{"compound": "Ga_Si near the Si3N4/GaN heterointerface on the polar faces", "system": "1.7 Å from the Ga-face GaN (0001) interface (interface 1) into the amorphous Si3N4, bonded to 4 N", "method": "HISS", "remark": "one site in one model; shallow levels aren't counted", "stable charge with the Fermi level at the VBM of GaN [e]": 1, "stable charge with the Fermi level at the CBM of GaN [e]": -1}